We ran HSE06 on Ga3Al2P2As3 [Cm, no. 8] and found that its calculated widest band gap in the vicinity of the Fermi level is 2.094 eV and its calculated HOMO-LUMO gap is 2.094 eV.